Q: What does optB88-vdW give for Sc2PdAl6 (space group P-3m1) (remark: doubtful: it includes the strain energy of another functional's geometry)?
A: The enthalpy of formation is -0.53 eV/atom.

Q: What does r²SCAN give for Hf2MoVN2 (space group Pm)?
A: The calculated band gap is 0.00 eV.

Q: What does r²SCAN give for SrGa4O7 (space group C2/c) (+0.75% uniaxial strain along [010])?
A: The longest Ga bond length in the first coordination shell is 1.888 Å and the strain averaged over the two transverse directions is -0.204 %.

Task: estimate the PBEsol result for ordered Au$_{3}$Ta$_{0.5}$Nb$_{0.5}$S$_{4}$ (space group P$\bar{4}$m2, tetragonal).
Answer: hole effective mass (harmonic mean over directions) 0.487 m₀, Hill shear modulus 21.37 GPa, modulus of elasticity (Hill average) 54.81 GPa, elastic constant C$_{11}$ 68.79 GPa, elastic constant C$_{12}$ 37.95 GPa and elastic constant C$_{13}$ 19.18 GPa

Task: estimate the r²SCAN result for Sr3Al2As4 (space group C2/c).
Answer: atomic volume 27.0 Å^3/atom

Task: estimate the PBEsol result for ordered In$_{0.4}$Ga$_{0.6}$P$_{0.8}$As$_{0.2}$ (space group R3m, rhombohedral) (remark: without LO-TO splitting).
Answer: top zone-centre optical mode 362 cm-1

Q: What does PET-MAD-S 1.6 (machine-learned potential) give for BaAg$_{2}$SiS$_{2}$Te$_{2}$ (space group C2, monoclinic)?
A: The atomic volume is 27.7 Å^3/atom.

Task: estimate the EAM (force field) result for Ta$_{5}$W (space group P$\bar{3}$m1, trigonal) (at p = 16 GPa).
Answer: atomic volume 16.5 Å^3/atom

Q: What does HSE06 give for ZrTi$_{2}$Pd (space group P4/mmm, tetragonal) (remark: doubtful: it includes the strain energy of another functional's geometry)?
A: The enthalpy of formation is -0.28 eV/atom.

Task: estimate the PBEsol result for HfRu$_{2}$B$_{2}$ (space group I4/mmm, tetragonal) (at p = 12 GPa).
Answer: calculated band gap 0.00 eV

Q: What does r²SCAN give for ordered In$_{0.75}$Al$_{0.25}$ (space group Cmmm, orthorhombic)?
A: The electronic density of states near the Fermi level (within about 0.2 eV) is 0.423 states/eV per atom, the direction-averaged Drude plasma frequency is 11.20 eV and the direction-averaged ρλ is 6.567 10⁻¹⁶ Ω m².

Task: estimate the LDA result for Ca2NiAuIn4 (space group Amm2) (remark: doubtful: it includes the strain energy of another functional's geometry).
Answer: enthalpy of formation -0.49 eV/atom